[GGA-PBE] TaZrSe₂ (space group P6̄m2, #187): computed band gap = 0.00 eV
[GGA-PBEsol] ordered Mg₀.₅Cd₀.₅ZnSiO₄ (space group C2, #5), (010) in-plane biaxial strain of -1%: computed band gap = 2.56 eV
[revPBE] Bi₂CdS₄ (space group I4̄2d, #122): computed band gap = 1.05 eV
[GGA-PBEsol] RuNi3CuAl5 (space group P4mm), +1.2% shear strain between [100] and [001]: computed band gap = 0.00 eV